crystal	case	theory	fractional contribution to the mode kinetic energy from an O atom in the neighbourhood of the defect	squared amplitude of the normalized mass-weighted eigenvector on a Si atom 1.75 Å from the defect N	fractional contribution of the defect's nitrogen atom to the kinetic energy of the mode	fractional contribution of the defect's carbon atom to the kinetic energy of the mode	squared amplitude of the normalized mass-weighted eigenvector on a Si atom 1.88 Å from the defect C
α-quartz SiO2	C-for-O substitution paired with a N-for-O substitution, charge 0, C1 symmetry, local vibrational mode: the highest of 2, in a phonon gap	r²SCAN	0.44	0.13	0.12	0.10	0.07